Simulation summary

Formula, Symmetry, Case, Theory, Remark, Result
tetragonal ZrHf₅Sc₂N₈, "I4/mmm, tetragonal", -3% biaxial strain in the (110) plane, PBEsol, -, "density of states within about 0.4 eV of the Fermi level 0.267 states/eV per atom; energy relative to the unstrained cell 47.85 meV/atom; mean in-plane stress, positive in tension -24.09 GPa"
Ag9Al5In, R3, -, PBEsol, doubtful, density of states within about 0.4 eV of the Fermi level 0.268 states/eV per atom